Q: What does vdW-DF3-opt2 give for CuAuS₄Cl₂ in C2, #5?
A: The effective mass of electrons is 0.39 m0.

Task: estimate the r2SCAN result for Mg₃PI₃ in Pm, #6.
Answer: effective mass of electrons 0.25 m0

Q: What does PBEsol give for Cd₂Zn₂SeTe₃ in Pmm2, #25?
A: The effective mass of electrons is 0.07 m0.

Q: What does optB86b-vdW give for HfPt₂S₆ in R3̄, #148?
A: The effective mass of electrons is 0.81 m0.

Task: estimate the LDA result for Ta₃NbCo₄Si₄ in P4̄3m, #215.
Answer: effective mass of electrons 0.23 m0

Task: estimate the r²SCAN+SOC result for NaGaSSe in I212121.
Answer: effective mass of electrons 0.27 m0

Q: What does r²SCAN+D3(BJ) give for MgCdVO₄ in Cm, #8 (remark: doubtful)?
A: The effective mass of electrons is 1.57 m0.

Q: What does HSE06 give for Pb4Sn2S2Te3Se in C2 (remark: doubtful)?
A: The effective mass of electrons is 0.15 m0.